Calculated properties

- La₂ZrTe₅ (Pnma): hybrid DFT (HSE06) theoretical least direct gap 0.85 eV, theoretical band gap with spin-orbit coupling 0.63 eV, theoretical least direct gap with spin-orbit coupling 0.63 eV
- Sc₆InGa₅ (Immm): DFT (r2SCAN) shear modulus 31.9 GPa, Young's modulus 84.6 GPa, Poisson ratio 0.33, density 5.27 g/cm³, hydrostatic bulk modulus 80.9 GPa, universal anisotropy index 7.1
- CoSO₄ (P3₁21): r2SCAN+U mean Bader charge (Co) 1.49 e, mean Bader charge (S) 4.10 e, mean Bader charge (O) -1.40 e
- LuCuSn (P63/mmc): DFT (r2SCAN) states at Fermi level with spin-orbit coupling 0.31 per eV per atom
- Sr2ZnBiAs (P21/m): r2SCAN+rVV10 electron effective mass 0.48 m_e
- BaAu₂GaGe (P4/nmm): DFT (r2SCAN) reflectance (450 nm) 48 %, reflectance (550 nm) 57 %, reflectance (633 nm) 58 %, reflectance (650 nm) 58 %
- Rb₃Pb₂US₆ (C2/m): hybrid DFT (HSE06) theoretical least direct gap 2.24 eV
- Ti4AlSi7 (I-4m2): DFT (r2SCAN) formation energy -0.56 eV/atom
- CrNiRh2 (I4/mmm): DFT (r2SCAN) mean Bader basin volume (Cr) 9.7 Å³, mean Bader basin volume (Ni) 11.0 Å³, mean Bader basin volume (Rh) 15.3 Å³
- Co₃FeN₄ (I4̄2m): DFT (r2SCAN) mean spins with what they induce (Fe) 0.35 μB
- CsWO₂F₃ (Imma): DFT (r2SCAN) elastic constant (C11) 58.1 GPa, elastic constant (C12) 14.2 GPa, elastic constant (C13) 17.7 GPa, elastic constant (C22) 40.0 GPa, elastic constant (C23) 9.4 GPa, elastic constant (C33) 34.4 GPa
- KAuS₅ (Ibam): hybrid DFT (HSE06) theoretical band gap 2.62 eV
- Chevrel-type NpMo₆Se₈: DFT (r2SCAN) theoretical band gap 0.00 eV
- Mo₂Pt (C2/m): DFT (r2SCAN) colour CIELAB (L*) 84, colour CIELAB (a*) 0.00, colour CIELAB (b*) 2, colour CIELAB (C*) 2
- MgZn2O3 (Immm): r2SCAN shifted to the HSE06 gap refractive index at long wavelengths 1.92, electronic permittivity 3.70, refractive index at 589 nm 1.96, birefringence at long wavelengths 0.013, birefringence at 589 nm 0.014, Abbe number 40
- CaCu2Zn5 (Immm): DFT (r2SCAN) width of hyperbolic range 0.00 eV, mean interband ε2 from 800 to 2500 nm 52